DFT results

| Crystal | Symmetry | Case | Method | Remark | Surface energy [J/m2] |
|---|---|---|---|---|---|
| Ba2IrO4 | I4/mmm | (100) surface, 6.0 Å film | DFT-LDA | doubtful: it includes the strain energy of another functional's geometry | 1.3 |